Calculated properties

## rhombohedral Ga₃Rh₄Ni in R3̄m
r2SCAN results
imaginary part of the dielectric constant due to interband transitions at 3 eV: 13
imaginary part of the dielectric constant due to interband transitions at 5 eV: 5.5